| Formula | Space group | Functional | Remark | Formation enthalpy [eV atom⁻¹] | lab value |
|---|---|---|---|---|---|
| CoRhAg2Te8 | C2/m, no. 12 | r2SCAN | - | -0.2 | - |
| ZnRh2Pt | I4/mmm, no. 139 | PBEsol | - | -0.2 | - |
| MgSe | P42/mnm | SevenNet-0 (machine-learned potential) | - | -1.2 | MgSe (rocksalt, Fm-3m): formation enthalpy -272.3 kJ/mol, or -1.411 eV/atom (298 K) |
| LiYS2 | I4_1/amd, no. 141 | HSE06 | - | -2.0 | - |
| BaLu3 | P4/mmm, no. 123 | r2SCAN | - | 0.2 | - |
| Sr2PdH4 | I4/mmm, no. 139 | HSE06 | - | -0.6 | - |
| AgHg2GaTe4 | I-42m | r2SCAN | - | -0.3 | - |
| YNi2Al | P6_3/mmc, no. 194 | MACE-MPA-0 (machine-learned potential) | - | -0.6 | - |
| K2Cu2SeTe | P-6m2 | r2SCAN | - | -0.7 | - |
| Y3Hg2Ga | P4/mmm | r2SCAN | - | -0.6 | - |
| ordered Hg0.25Zn0.75S | P-43m, no. 215 | PBEsol | - | -0.6 | - |
| Cd3Hg3Se2Te4 | Cm, no. 8 | r2SCAN | - | -0.4 | - |
| NaLi2Bi | Immm, no. 71 | PBEsol | - | -0.5 | - |
| Ba3LaC4 | I4/mmm, no. 139 | HSE06 | doubtful: it includes the strain energy of another functional's geometry | 1.3 | - |
| MgScIrGe | F-43m, no. 216 | r2SCAN | - | -0.6 | - |
| ZnPS3 | C2/m | PET-MAD-S 1.6+D3(BJ) (machine-learned potential) | - | -0.6 | - |
| ordered Ba0.5Sr0.5As | P-6m2, no. 187 | PBEsol | - | -1.1 | - |
| LuHOSe | P2_1/m, no. 11 | r2SCAN | - | -2.1 | - |
| Au5Si | P-62m, no. 189 | r2SCAN | - | 0.1 | - |
| Ti3Mo2Pd | P4/mmm, no. 123 | PBEsol | - | -0.3 | - |
| ordered Ge0.75Sn0.25 | P-4m2, no. 115 | PET-OMAD-S (machine-learned potential) | - | 0.0 | - |
| RbLuTe2 | R-3m, no. 166 | PBEsol | - | -1.3 | - |
| LaYAuPd | F-43m, no. 216 | r2SCAN | - | -0.8 | - |
| Y2CuIn | Fm-3m | MS0 | - | -0.4 | - |
| Nb3N2 | R-3c, no. 167 | rSCAN | - | -1.2 | - |
| ordered SbScSe0.5S1.5Te | Cm, no. 8 | r2SCAN+D3(BJ) | - | -1.1 | - |
| Nb3Co | Pm-3n | HSE06 | doubtful: it includes the strain energy of another functional's geometry | 0.1 | - |
| B7P3As2Sb2 | R3m | PET-OMat-S (machine-learned potential) | - | 0.0 | - |
| Ti3WCN3 | P4/mmm, no. 123 | PBEsol | - | -1.3 | - |
| RbCdYBr3Cl3 | P1, no. 1 | PET-MAD-S 1.6 (machine-learned potential) | - | -2.0 | - |
| Mg2AuIn | Fm-3m, no. 225 | LDA | - | -0.3 | - |
| InSbGeTe4 | R3m, no. 160 | LAK | doubtful: it includes the strain energy of another functional's geometry | -0.1 | - |